* γ-zinc chloride: PBE+D3(BJ) lowest q = 0 optical phonon frequency ν<sub>opt</sub> (minus sign if imaginary) 45.61 1/cm, ⟨ε<sub>∞</sub>⟩ 3.150, directionally averaged long-wavelength refractive index 1.775, refractive index difference n<sub>e</sub> − n<sub>o</sub> -0.076; vs observed: ZnCl2 (phase not stated): refractive index 1.681 (at 589 nm)
* ordered Si<sub>0.5</sub>Ge<sub>0.5</sub> (Cm), under biaxial strain of +3% in the (001) plane: DFT (PBE) strain-induced change in total energy 20.56 meV/atom, average in-plane stress (tensile positive) 4.744 GPa